Computed values

1. (112̄0)-oriented CaHSBr surface (P6₃mc), 8.7 Å thick film: HSE06 electron affinity 2.05 eV
2. HgTeSe₂, atomically thin sheet: r²SCAN electron affinity 3.83 eV
3. (112̄0)-oriented LaPdP surface (P6₃/mmc), 4.2 Å thick film: PBEsol electron affinity 3.27 eV
4. (100)-oriented In₄SnTe₅ surface (I4/mmm), 4.4 Å thick film: r²SCAN electron affinity 4.29 eV
5. LaPTe, (010)-oriented slab, around 8 Å in thickness, indices relative to the ordered structure's axes, outermost Te exchanged for Se: optB88-vdW electron affinity 4.09 eV
6. (100)-oriented Cs₃AuGe₄ surface (Pmmn), 17.8 Å thick film: HISS electron affinity 1.96 eV
7. GeHfO3 (R3m), (11-20) surface, 5.8 Å film: r²SCAN electron affinity 2.66 eV
8. (001)-oriented K2NiF4-type C2S surface, 17.4 Å thick film: PBEsol electron affinity 0.86 eV
9. BeZn3Te4 (I-42m), (100) surface, 11.9 Å film: HISS electron affinity 4.33 eV
10. (110)-oriented YSc₂In₂N₅ surface (I4/mmm), 4.6 Å thick film: r²SCAN electron affinity 3.36 eV
11. LaBrI₂, selenium at the bromine position (Se_Br) in a sheet, 1-in-8 replacement: SCAN+rVV10 electron affinity 5.58 eV
12. (0001)-oriented YBiO₃ surface (R3̄), 4.9 Å thick film: PBEsol electron affinity 1.19 eV
13. LaCoSb2 (P4/nmm), (100) surface, 4.3 Å film: r²SCAN electron affinity 4.21 eV
14. boron monoselenide, gallium at the boron position (Ga_B) in a sheet, 1-in-32 replacement: HISS electron affinity 2.38 eV
15. (010)-oriented KCl₂ surface (C2/m), 10.8 Å thick film: TPSS electron affinity 3.38 eV
16. CsK2Cl3 (Immm), (010) surface, 13.1 Å film: optPBE-vdW electron affinity 1.69 eV